Calculated properties

Q: What does transition-state theory on optB88-vdW//r²SCAN+rVV10 give for the reaction Ru(chd)(CO)2* + H2 → RuH(CO)2(chd·H)* (and then RuC8H10O2 leaves to the gas) on Ru(chd)(CO)₂*-decorated amorphous HfO₂ (6.7 OH per nm²), made by Ru(chd)(CO)₃ → Ru(chd)(CO)₂* + CO (1.19 nm² periodic slab, gas held at 10 Pa) (remark: not checked against measurements; a higher saddle may lie on the way; a lower path may exist; one patch of a glass that a learned potential made)?
A: The log10 of the rate constant from the adsorbed state in s⁻¹ at 250 °C is 5.1.

Task: estimate the transition-state theory on optB88-vdW//r²SCAN+rVV10 result for bis(ethylcyclopentadienyl)ruthenium adsorbed on a full inhibitor layer of (dimethylamino)trimethylsilane (bound by SiMe3(NMe2) → SiC5H14N* + ½ H2; 1.9 per nm²) on bare Ir(111) (1.59 nm² cell) (remark: not checked against measurements; with estimated vibrations).
Answer: Arrhenius activation energy of molecular desorption at 250 °C 0.92 eV, log10(k_des/s⁻¹) for molecular desorption at 150 °C 7.3, log10(k_des/s⁻¹) for molecular desorption at 250 °C 9.4 and log10(k_des/s⁻¹) for molecular desorption at 350 °C 10.8

Q: What does r²SCAN+rVV10 give for the reaction Ta(NtBu)(NMe2)3 → Ta(NtBu)(NMe2)2* + NMe2* (Ta(NtBu)(NMe2)3 = (tert-butylimido)tris(dimethylamido)tantalum) at a full inhibitor layer of aniline (bound by aniline → C6H6N* + ½ H2; 2.7 per nm²), less one molecule per cell, on clean W(110) surface (1.48 nm² of surface per supercell) (remark: not checked against measurements)?
A: The TS energy relative to separated reactants is -0.26 eV, the ETS(inhibited) − ETS(uninhibited), each at its best site is 4.07 eV and the final-state energy with products adsorbed, relative to reactants at infinite separation is -1.07 eV.

Task: estimate the transition-state theory on optB88-vdW//r²SCAN+rVV10 result for the reaction Si-H* + SiCl4 → Si-Cl* + SiHCl3 on H-terminated Si₀.₅Ge₀.₅(100)-(2×1) (one H per dimer atom) (1.22 nm² periodic slab, gas held at 10 Pa) (remark: r2SCAN+rVV10 missed its lab check on sticking probabilities; one random arrangement of the alloy; with estimated vibrations).
Answer: log10 of the rate constant from the adsorbed state in s⁻¹ at 250 °C -2.4

Task: estimate the RPBE//r²SCAN+rVV10 result for the reaction MoOCl4 → MoCl4* + O* on clean Rh(111) surface (0.99 nm² of surface per supercell) (remark: not checked against measurements; its electronic state is in doubt; r2SCAN+rVV10's magnetism here may be an artefact).
Answer: reaction energy to the adsorbed products relative to the separated reactants (annealed surface) -0.71 eV

Task: estimate the transition-state theory on optB88-vdW//r²SCAN+rVV10 (no better than guessing on published processes) result for the initial uptake of bis(ethylcyclopentadienyl)ruthenium with no inhibitor on bare Ir(111) versus methylated amorphous SiO₂ (a model of SiOCH), with 2.8 Si-CH₃ and 1.4 OH per nm² (10 Pa precursor partial pressure) (remark: r2SCAN+rVV10 missed its lab check on sticking probabilities; first steps on ideal surfaces, not a film's selectivity; one patch of a glass that a learned potential made; the limits are for a further step that takes 1 s or no time; the slab may have a lower form; this approach missed its lab check on selectivity; uptake on Ir(111) may be too high; uptake on SiOCH may be too high).
Answer: lower limit of log_10[R_uptake(Ir(111))/R_uptake(SiOCH)] at 150 °C 14.4 and maximum log10 ratio of uptake rates, Ir(111) over SiOCH, at 150 °C (upper bound) 18.1

Task: estimate the rev-vdW-DF2//r²SCAN+rVV10 result for the reaction Ru(chd)(CO)2* + H2 → Ru(chd)(CO)(H2)* + CO on Ru(chd)(CO)₂*-decorated amorphous Ta₂O₅ (4.7 OH per nm²), made by Ru(chd)(CO)₃ → Ru(chd)(CO)₂* + CO (1.27 nm² of surface per supercell) (remark: not checked against measurements; one patch of a glass that a learned potential made; the ligand could probably leave far faster unaided; the precursor's own reaction is doubtful; the slab has a lower form).
Answer: ΔE‡ (from the adsorbed state) 1.73 eV and TS energy relative to separated reactants 1.65 eV

Task: estimate the transition-state theory on HSE06-D3(BJ)//r²SCAN+rVV10 result for N2H4 adsorbed on a full inhibitor layer of acetic acid (bound by AcOH + OH* → C2H3O2* + H2O; 0.7 per nm²) on methylated amorphous SiO2 (a model of SiOCH), with 2.8 Si-CH3 and 1.4 OH per nm² (1.45 nm² cell, gas at 10 Pa) (remark: r2SCAN+rVV10 missed its lab check on layers' densities and losses; one patch of a glass that a learned potential made; the slab may have a lower form).
Answer: log10 of the equilibrium site occupancy (fraction of sites) by the intact molecule at 250 °C, neglecting reactions -8.9

Task: estimate the optB88-vdW//r²SCAN+rVV10 result for the reaction Ru(C6H6)* + H2 → RuH(C6H6·H)* on hydroxylated monoclinic ZrO2(-111), with 4.5 bridging OH per nm², carrying the product of Ru(C6H6)(chd) → Ru(C6H6)* + chd (1.33 nm² of surface per supercell) (remark: not checked against measurements; a lower path may exist).
Answer: ΔE‡ (from the adsorbed state) 0.51 eV and TS energy relative to separated reactants 0.35 eV

Task: estimate the transition-state theory on optB88-vdW//r²SCAN+rVV10 result for the reaction Ru(tmm)(CO)3 → Ru(tmm)(CO)2* + CO (Ru(tmm)(CO)3 = tricarbonyl(trimethylenemethane)ruthenium) at a full inhibitor layer of butanethiol (bound by BuSH + NH2* → C4H9S* + NH3; 3.4 per nm²), less one molecule per cell, on Si(100)-(2×1), with one NH2 and one H on each dimer, and every NH2 on the same side of the row (1.18 nm² cell, gas at 10 Pa) (remark: not checked against measurements; an unconfirmed saddle; with estimated vibrations).
Answer: log10 of the rate constant from the adsorbed state in s⁻¹ at 250 °C -3.3

Task: estimate the r²SCAN+rVV10 result for the reaction O-[C6H11]* + MoCl5 → O-MoCl4* + [C6H11]Cl* at a full inhibitor layer of 3-hexyne (bound by hexyne + H* → C6H11*; 2.8 per nm²) on (0001) surface of wurtzite CoO bearing 5.7 bridging OH groups per square nanometre, representing cobalt native oxide (1.40 nm² of surface per supercell) (remark: not checked against measurements; a higher saddle may lie on the way; an unconfirmed saddle; other bonds change too).
Answer: TS energy relative to separated reactants 1.60 eV

Q: What does transition-state theory on rev-vdW-DF2//r²SCAN+rVV10 give for the reaction HfCp(NMe2)3 → Hf(C5H5)(NMe2)2* + NMe2* (with further changes of bonds; HfCp(NMe2)3 = (cyclopentadienyl)tris(dimethylamido)hafnium) on amorphous InGaZnO₄ with 6.9 OH/nm² (1.16 nm² periodic slab, gas held at 10 Pa) (remark: this method missed its lab check on sticking probabilities; a lower path may exist; crowded by its periodic images; one patch of a glass that a learned potential made; other bonds change too; the product can fall back, so it assumes a further step that takes 1 s; the slab has a lower form; with estimated vibrations)?
A: The log10(r_net / s⁻¹) per site at 150 °C, competing reactions neglected is -9.5, the log10(r_net / s⁻¹) per site at 250 °C, competing reactions neglected is -7.7, the log10(r_net / s⁻¹) per site at 350 °C, competing reactions neglected is -8.8 and the log10(r_net / s⁻¹) per site at 450 °C, competing reactions neglected is -10.2.

Q: What does rev-vdW-DF2//r²SCAN+rVV10 give for bis(1-dimethylamino-2-propoxo)nickel adsorbed on amorphous Si3N4 with 4.3 NH2 and 4.3 NH per nm² (2.33 nm² cell) (remark: not checked against measurements; a lower, reacted state exists; one patch of a glass that a learned potential made; the slab has a lower form)?
A: The molecular ΔE_ads (negative for binding) is -1.05 eV.

Q: What does transition-state theory on HSE06-D3(BJ)//r²SCAN+rVV10 give for the reaction Ru(tmm)(CO)3 → Ru(tmm)(CO)2* + CO (Ru(tmm)(CO)3 = tricarbonyl(trimethylenemethane)ruthenium) at a full inhibitor layer of aniline (bound by aniline + OH* → C6H6N* + H2O; 3.3 per nm²), less one molecule per cell, on hydroxylated hexagonal La2O3(0001), with 10.0 OH per nm² (1.20 nm² cell, gas at 10 Pa) (remark: not checked against measurements; the slab has a lower form; the surface has many forms, and lower ones may exist; with estimated vibrations)?
A: The log10 of the rate constant from the adsorbed state in s⁻¹ at 250 °C is -6.5.

Task: estimate the rev-vdW-DF2//r²SCAN+rVV10 result for the reaction [C4H9S]* + ZnEt2 → Et* + [C4H9S]ZnEt (ZnEt2 = diethylzinc) at a full inhibitor layer of butanethiol (bound by BuSH → C4H9S* + ½ H2; 5.6 per nm²), less one molecule per cell, on bare TiN(100) (1.78 nm² cell) (remark: not checked against measurements; the reference layer relaxed to a lower form).
Answer: TS energy relative to separated reactants 0.61 eV, ΔE‡ (from the adsorbed state) 1.04 eV, final-state energy with products adsorbed, relative to reactants at infinite separation 0.47 eV and reaction energy between isolated reactants and isolated products 1.10 eV

Task: estimate the optB88-vdW//r²SCAN+rVV10 result for tris(acetylacetonato)ruthenium adsorbed on clean distorted cubic-phase TaN(100) (1.54 nm² of surface per supercell) (remark: not checked against measurements; a structure isn't fully relaxed; crowded by its periodic images; its electronic state is in doubt; the adsorbed molecule has a nearly broken bond; the ideal slab's distortion is peculiar to this cell).
Answer: molecular ΔE_ads (negative for binding) -6.52 eV